- interstitial C atom close to the interface between SiO2 and 4H-SiC(11-20), within the a-SiO2 film, 4.6 Å away from interface no. 2, (1 O, 1 Si)-coordinated at net charge +2, (1 O, 2 Si)-coordinated at net charge -2: HSE06 (remark: one site in one model; one charge is only metastable; not converged with the cell's size; this method missed its lab check) optical transition level for charge -2 → -1 above E_V of 4H-SiC 2.27 eV, reorganization energy in the final charge state, q = -2 → -1 1.39 eV, ΔQ between the relaxed geometries of charge states -1 and -2 2.9 amu^½ Å